Compound, Space group, Case, Theory, Remark, Result
CdInRh2, No. 225, -, PBEsol+DMFT, -, calculated Eg 0.00 eV
Rh3Cu6InSn2, C2/m, +3% shear strain between [010] and [100], PBEsol, -, DOS within ~0.4 eV of EF 0.368 states/eV per atom; strain energy per atom 2.892 meV atom⁻¹; τ_shear 2.203 GPa
Ge2Ni2Y, No. 139, -, LDA, -, DOS within ~0.2 eV of EF 0.671 states/eV per atom
KLi2Bi, R-3m, -, PBEsol, doubtful: the gap is so narrow that the bands may be inverted, me* 0.07 m_e
Cs3RbTe2, P-4m2, +1.5% biaxial strain in the (001) plane, r2SCAN, -, ε⊥ (normal to the (001) plane) -1.354 %
AlCuTa, No. 107, -, WC, -, mean atomic volume 14.5 Å³/atom
magnesium germanium diarsenide, No. 122, -, r2SCAN-L, -, mean atomic volume 24.7 Å³/atom
Al3GeSr2, No. 166, -, MACE-MPA-0 (machine-learned potential), -, ΔHf -0.33 eV atom⁻¹
Na2Li2SnO4, C2/m, -, r2SCAN+D3(BJ)-ATM, doubtful, mh* (harmonic average over directions) 1.783 m_e
Ba2P, Fm-3m, -, HSEsol, -, mean atomic volume 36.2 Å³/atom
Ag2GeHgTe4, No. 121, +0.5% biaxial strain in the (100) plane, r2SCAN, -, lowest Γ-point phonon frequency excluding acoustic modes (imaginary reported as negative) 21.55 cm^-1
Gd2BiO2, I4/mmm, -0.5% uniaxial strain along [001], PBEsol, -, mean atomic volume 20.1 Å³/atom
W2CuAl, Pmmm, -, BEEF-vdW, -, calculated Eg 0.00 eV
Ba2ZrGeO6, P4/mmm, -, GW (G0W0 from PBEsol), -, calculated minimum direct band gap 3.810 eV
CdCuOS, No. 129, -, PBEsol, -, elastic stiffness constant C33 58.17 GPa; elastic stiffness constant C44 4.69 GPa; Hill-averaged Poisson ratio 0.367
H4Lu2Te, No. 166, -, r2SCAN, -, calculated Eg 1.04 eV
K4Cu4Se3S, Imm2, -, HSE06, -, ΔHf -0.84 eV atom⁻¹
Cu2ZnSiS4, Pc, "+2.4% biaxial strain in the (100) plane, other dimensions held", PBEsol, -, ε(0) 10.1
Ba2SSe2, No. 2, -, r2SCAN, -, mean clamped-ion dielectric constant 6.285; directionally averaged long-wavelength refractive index 2.507
gold monofluoride, No. 141, -, HSE06@PBE, -, calculated minimum direct band gap 1.350 eV
Ag2AsPSr2, No. 187, at 4 GPa, PET-MAD-S 1.6+D3(BJ) (machine-learned potential), -, mean atomic volume 22.1 Å³/atom
CsF5Sr2, No. 139, -, r2SCAN+rVV10+SOC, -, mean atomic volume 19.1 Å³/atom
dipotassium tetrafluorozincate, No. 139, -, LDA, doubtful: it includes the strain energy of another functional's geometry, ΔHf -2.80 eV atom⁻¹
AlBN2, R3m, "+3% biaxial strain in the (0001) plane, other dimensions held", SOGGA11, -, calculated minimum direct band gap 3.814 eV